Simulation summary

Compound	Symmetry	System	Method	Computed band gap [eV]
Pt3S2Se2Te2(110) surface	C2/m, #12	11.0-Å-thick slab	HSE	0.00
SrCaRuCuZn6	Cm, #8	-	AM05	0.00
NiAg8(110) surface	I4/mmm, #139	6.0-Å-thick slab	HSE	0.00
MgZnSe2	Pmn2_1, #31	-	HSE	2.88
MnPt2Ni9	-	thin (0001)-oriented layer, roughly 12 Å in thickness, a {111} face of the cubic parent, outermost nickel substituted with palladium	GGA-PBEsol	0.00
Mg2Zn3STe4(11-20) surface	R3m, #160	4.3-Å-thick slab	GGA-PBEsol	2.56
MgCd4Se5	I-4	(100) surface, 14.4 Å film	LDA	0.50
NbFeNi2(100) surface	I4/mmm, #139	5.4-Å-thick slab	PBEsol+DMFT	0.00